DFT results

MACE-MPA-0 (machine-learned potential) gives CrCoIr2 (P4/mmm) (remark: doubtful: the cell and its end members may not have kept one structure) an energy of mixing from CrIr3 and CrCo3 in the Pm-3m structure of 4.389 meV/atom.

r2SCAN+rVV10 gives a neutral Ge-on-Co antisite defect (GeCo) (6-fold site) in Co7 Ge6 Zr4 (Im-3m) (34-atom cell, μi = μi(pure element)) a defect formation energy of 3.35 eV.

PBEsol+D3 gives the (101) surface of Ga-III (I4/mmm) (9.5 Å film) (remark: doubtful) a density of states within about 0.2 eV of the Fermi level of 0.281 states/eV per atom.

PBEsol gives Au1 Cu2 Pd2 (C2/m) an energy of formation of -0.10 eV/atom.